{"compound": "gaseous NF", "system": "name: nitrogen monofluoride", "method": "ωB97X-D3(BJ)", "N-F distance [Å]": 1.309}
{"compound": "polar dissociation of an isolated CHF2CF2CH2F molecule to CHF2CF2CHF⁺ and H⁻ by electron impact", "system": "parent molecule: 1,1,2,2,3-pentafluoropropane", "method": "CCSD(T)//ωB97X-D3(BJ)", "remark": "not checked against measurements", "thermochemical threshold energy at 0 K [eV]": 12.85}
{"compound": "SrTiO3 perovskite", "system": "(001) film clamped to the lattice of SrNbO3, space group Ima2, pseudocubic axes a ≤ b, single domain at 0 K and fixed strain", "method": "LDA", "remark": "the same calculation in r2SCAN+rVV10 missed its lab check; the cell is polar, so this may be a frozen ferroelectric's response; omits the quantum motion that keeps real SrTiO3 non-polar", "mean static permittivity": 52.1, "static permittivity normal to the film": 58.3, "static permittivity along a": 49.0, "static permittivity along b": 49.0, "static permittivity along c": 58.3}
{"compound": "F on O's site in amorphous In-Ga-Zn oxide (In:Ga:Zn = 4:2:3)", "system": "at an O site originally bonded to Ga at 1.85 Å, In at 2.09 Å, In at 2.14 Å, Fermi level at the conduction band minimum, against ½F2 and ½O2", "method": "HSE06", "remark": "a learned potential made the glass; not checked against measurements; one site in one model", "formation energy (charge +1) [eV]": -1.07, "formation energy (charge -1) [eV]": 0.28}
{"compound": "NaCl-type Al0.75Sc0.25N with In substituting 4.17% of the cations", "system": "relaxed lattice parameters and positions (zero stress), one Al34Sc12In2N48 SQS, no configurational averaging", "method": "r2SCAN+rVV10", "volume per cation site [Å³]": 18.52}
{"compound": "InGaZnO4 in a low-density amorphous state at 5.24 g/cm³", "system": "Zn atom (neighbours O at 1.93, 1.95 and 2.03 Å; H at 1.85 Å; nearest metal In at 2.96 Å; 1.85 Å from the defect) at an O vacancy holding one H (charge +1; as H on metal; the missing O was bonded to 1 In and 2 Zn; nearest metals In at 1.9 Å, Zn at 2.2 Å, Zn at 2.3 Å, Zn at 3.3 Å and In at 4.1 Å)", "method": "r2SCAN", "remark": "not checked against measurements; a learned potential made the glass; includes a lasting rearrangement of the glass; without the cell's charged background, about 0.2 eV higher per unit of positive charge; with the core hole its sign may differ", "initial-state Zn 1s binding-energy shift (relative to its element's mean in the defect-free film) [eV]": 0.50, "initial-state Zn 1s binding-energy shift (relative to the same atom without the defect) [eV]": 0.61}
{"compound": "Ag ad-cluster of 5 atoms on Pt(111)", "system": "before reaction with the surface", "method": "PBEsol", "remark": "the same calculation in r2SCAN+rVV10 missed its lab check", "energy of the heaped or upright form less the flat-lying form [eV]": 0.67}
{"compound": "gas-phase ion-pair formation e⁻ + MoCpF2 → MoCpF⁺ + F⁻ + e⁻", "method": "r2SCAN-D4//ωB97X-D3(BJ)", "remark": "not checked against measurements; a ground state's spin is unsure", "thermochemical threshold energy at 0 K [eV]": 8.22}
{"compound": "hydroxylated α-Al2O3(0001), with 15.3 bridging OH per nm²", "system": "band of the symmetric Si-Cl stretch of Cl bonded to Si (mixed with the motion of the slab's own bonds; skeletal bend at Si bonded to three Cl and O; one mode per cell) at the reacting site after the step O-H* + SiCl4 → O-SiCl3* + HCl, 1.4 nm² cell", "method": "rev-vdW-DF2", "remark": "the product may have lower forms", "mean length of the stretching bonds [Å]": 2.078}
{"compound": "Σ5 (430)/(100)[001] asymmetric tilt grain boundary in bcc W", "method": "r2SCAN", "radius of the largest interstitial hole, to the nearest nucleus [Å]": 2.19}
{"compound": "oxygen vacancy near the a-HfO2/a-Al2O3 interface", "system": "5.0 Å into the amorphous Al2O3 from interface 1, total charge 0, reaction: the O vacancy + H2 → 2 H on its cations", "method": "r2SCAN+rVV10", "remark": "one path at one site in one model; may include a change elsewhere in the stack; not checked against measurements", "energy of the initial state relative to the neutral site alone and H2 in the gas [eV]": 2.64, "energy of the transition state relative to the neutral site alone and H2 in the gas [eV]": 3.17, "energy of the final state relative to the neutral site alone and H2 in the gas [eV]": -0.47}
{"compound": "hydroxylated β-Ga2O3 substrate, (010) face, OH site density 5.8 nm^-2 (terminal) and 5.8 nm^-2 (bridging)", "system": "reaction O-H* + TiCl4 → O-TiCl3* + HCl (first ligand exchange), 1.37 nm² surface cell", "method": "transition-state theory on HSE06-D3(BJ)//r2SCAN+rVV10", "remark": "r2SCAN+rVV10 missed its lab check on barriers; other bonds change too; the products lie above the transition state", "log10 of the rate constant of crossing the barrier in s⁻¹ (from an intermediate, 100 °C)": 5.0, "log10 of the rate constant of crossing the barrier in s⁻¹ (from an intermediate, 200 °C)": 6.6, "log10 of the rate constant of crossing the barrier in s⁻¹ (from an intermediate, 300 °C)": 7.6, "log10 of the rate constant of crossing the barrier in s⁻¹ (from an intermediate, 400 °C)": 8.4}
{"compound": "the reaction CH2C* → CHC* + H* on Si-terminated C54-TiSi2(111)", "method": "harmonic transition-state theory on RPBE//rev-vdW-DF2", "log10 of the forward rate constant in s⁻¹ (200 °C)": 0.8, "log10 of the forward rate constant in s⁻¹ (300 °C)": 2.9, "log10 of the forward rate constant in s⁻¹ (400 °C)": 4.4, "log10 of the backward rate constant in s⁻¹ (300 °C, per site at unit coverages)": 6.5}
{"compound": "polar orthorhombic (Pca21) HfO2 with Te on 6.25% of the cation sites", "system": "stress-free, one quasi-random Hf30Te2O64 cell", "method": "r2SCAN+rVV10", "mean Bader charge of Te [e]": 2.48, "mean Bader charge of Hf [e]": 2.73, "mean Bader charge of O [e]": -1.36}
{"compound": "the reaction CH3CCH* → CH2CCH* + H* on Si-terminated hexagonal MoSi2(10-11)", "method": "rev-vdW-DF2", "C-H distance in the transition state (breaking bond) [Å]": 1.53, "magnitude of the transition state's imaginary frequency (rigid slab) [cm-1]": 710, "net Bader charge on the adsorbate in the transition state [e]": -1.86, "zero-point correction to the forward barrier [eV]": -0.16}
{"compound": "gaseous ZrEtCl⁺", "system": "doublet, cation of: chloro(ethyl)zirconium", "method": "ωB97X-D3(BJ)", "Zr-C distance (center to ligand) [Å]": 2.114, "Zr-Cl distance [Å]": 2.276, "C-Zr-Cl angle [degrees]": 110}
{"compound": "rutile phase of TiO2", "system": "(110) film strained 50% of the way to the lattice of MoO2, space group Imma, the ideal rutile cell's axes a ≤ b", "method": "LDA", "remark": "not checked against measurements", "lattice constant a [Å]": 4.633, "lattice constant b [Å]": 4.633, "lattice constant c [Å]": 2.838, "volume per formula unit [Å³]": 30.46, "largest deviation of a cell angle from 90° [degrees]": 1.2}
{"compound": "amorphous In-Ga-Zn-O (In:Ga:Zn = 2:1:1)", "system": "O atom (neighbours Zn at 1.99 Å (which has 4 O), In at 2.16 Å (6 O), In at 2.19 Å (5 O), Ga at 2.21 Å (5 O); 3.92 Å from the defect) at an O vacancy holding one H (charge 0; as H on metal; the missing O was bonded to 3 In and 1 Zn; nearest metals In at 1.8 Å, Zn at 2.1 Å, In at 2.2 Å, In at 2.4 Å and Ga at 3.3 Å)", "method": "LAK on r2SCAN geometries", "remark": "a learned potential made the glass; it may ionize in a larger cell; this form is never the stable one in HSE06", "net s spin on the atom (in its PAW sphere) [electrons]": 0.009, "net p spin on the atom (in its PAW sphere) [electrons]": 0.086}
{"compound": "bare, distorted (100) surface of cubic TaN", "system": "Cl atom (bonded to Ta of the surface) of reacted ClF3 (split into Cl (on Ta) and 3 × F (on Ta)), coverage = 0.65/nm2", "method": "PBEsol ΔSCF on r2SCAN+rVV10 geometries", "remark": "not checked against measurements; the thin slab distorts; the surface is metastable, as it has a lower form; the slab is probably too thin, so it may be 0.4 eV off; other products may be lower", "core-level Cl 2p3/2 binding-energy shift (relative to Cl bonded to 3 F in gaseous ClF3, after adding the adsorbate-free surface's work function) [eV]": -10.81}
{"compound": "an adlayer of atomic H on Si-terminated HfSi(210) (axes b < c < a)", "system": "1.07 nm² cell", "method": "rev-vdW-DF2", "remark": "not checked against measurements", "mean formation energy per adsorbate (0.9 per nm², against H2(g)) [eV]": -0.23, "mean formation energy per adsorbate (3.7 per nm², against H2(g)) [eV]": -0.23, "mean formation energy per adsorbate (5.6 per nm², against H2(g)) [eV]": -0.23, "mean formation energy per adsorbate (7.5 per nm², against H2(g)) [eV]": -0.21, "mean formation energy per adsorbate (13.1 per nm², against H2(g)) [eV]": -0.17, "mean formation energy per adsorbate (15.0 per nm², against H2(g)) [eV]": -0.16}
{"compound": "polar orthorhombic (Pca21) ZrO2 with Lu on 6.25% of the cation sites and compensating vacancies on 1.56% of the O sites", "system": "stress-free, one quasi-random Zr30Lu2O63 cell, lowest unconstrained path found for polarization reversal in 32 formula units", "method": "PBEsol", "remark": "not checked against measurements", "switching barrier [meV per formula unit]": 26.9}
{"compound": "one Pt atom on free-standing graphene with a divacancy whose 4 rim atoms are replaced by O", "method": "r2SCAN+rVV10", "remark": "this method missed its lab check", "binding energy (at its deepest site, against the free atom, positive if bound) [eV]": 2.71, "energy relative to the free atom (at the transition state for passing through) [eV]": -0.32, "energy relative to bulk Pt (at its deepest site) [eV]": 3.40, "energy relative to bulk Pt (at the transition state for passing through) [eV]": 5.79, "energy relative to an adatom on the pristine sheet (at its deepest site) [eV]": -0.96, "energy relative to an adatom on the pristine sheet (at the transition state for passing through) [eV]": 1.42}
{"compound": "gas-phase dissociation AlMe2(CH2Ph)⁺ → AlMe(CH2Ph) + CH3⁺", "method": "ωB97M-V//ωB97X-D3(BJ)", "remark": "not checked against measurements", "dissociation energy at 0 K [eV]": 5.84}
{"compound": "breakdown of surface-bound Al(N(CH3)2)I2 into AlI2 and N(CH3)2 adsorbates on the aluminum-terminated (110) face of γ-phase TiAl", "method": "rev-vdW-DF2", "remark": "this method missed its lab check", "activation barrier from the adsorbed reactant [eV]": 0.78, "energy of the transition state relative to the gas-phase reactant [eV]": -1.84}